Crystal  Method  Total energy change from the initial state [eV]
Si: the Si(001) surface with 3 N and 2 H added, structure 6e6f18  Ours   (PBEsol)  -2.81
HfO2: polar orthorhombic HfO2 with 1 O, 1 Si, 1 Y and 1 H added, and 2 Hf removed, in charge state −2, structure c130b4  Ours   (PBEsol)  -0.49